DFT results

According to RPBE, the hcp Ru (10$\bar{1}$2)[1$\bar{2}$10] symmetrical tilt grain boundary containing N (1.46 solute atoms per nm²) (remark: the same calculation in r2SCAN missed its lab check) has a ΔE$_{seg}$ of the lowest-energy segregation site vs. the most stable bulk Ru site (negative = favourable) of -0.97 eV.